rhombohedral KHBr2 [R-3m] | HSE06 | average electron effective mass 0.44 mₑ
orthorhombic MoRu7 [Cmm2] | r²SCAN+SOC | V/N 13.7 A^3/atom
orthorhombic BaMnNiSbAs [C222_1] | PBEsol | formation energy per atom -0.53 eV/atom
rhombohedral Mg7Se2Te5 [R3m], +1.8% shear strain between [11-20] and [0001] | PET-OMAD-S (machine-learned potential) | strain energy per atom 0.343 meV per atom | shearing stress 0.181 GPa
tetragonal TaPd4 [I4/m] | MACE-MPA-0 (machine-learned potential) | formation energy per atom -0.42 eV/atom
tetragonal MgZn2WP4 [I-42m] | B1WC (remark: doubtful) | computed Eg (direct) 0.567 eV
tetragonal Y2RuAl [P4/mmm] | PBEsol | N(E) within ~0.2 eV of EF 0.529 states/eV per atom | mean Fermi velocity ⟨vF⟩ 4.724 10⁵ m/s | VRH shear modulus G 42.56 GPa | VRH Young's modulus 109.9 GPa | elastic modulus C11 153.4 GPa | elastic modulus C12 63.26 GPa
rhombohedral Ta2InC [R3m], on the lattice of Hf2InC | HSE06 | computed band-gap energy 0.00 eV
cubic CaHfIrAl [F-43m] | BEEF-vdW | extinction coefficient k at 193 nm 2.230
orthorhombic Sc2O3 [Pbcn] | PBEsol | lowest optical-branch frequency at the BZ center (negative for an imaginary mode) 125.5 cm^-1 | average high-frequency dielectric constant 5.022 | long-wavelength refractive index n∞ averaged over polarisation directions 2.241; vs lab value: Sc2O3 (Ia-3): electronic permittivity 3.96 (square of refractive index), refractive index 1.91
AgInSn [Ima2] | PET-OMat-S (machine-learned potential) | V/N 23.8 A^3/atom
tetragonal Ca4SbTe2Cl [I4/mmm] | PBEsol | reciprocal of the direction-averaged inverse hole effective mass 0.498 mₑ | VRH shear modulus G 23.00 GPa | VRH Young's modulus 57.05 GPa | elastic modulus C11 92.72 GPa | elastic modulus C12 13.56 GPa | elastic modulus C13 14.26 GPa